First-principles data

When rhombohedral SnHPO3 [R3, rhombohedral] is calculated with r2SCAN+rVV10, the formation energy is -1.61 eV per atom.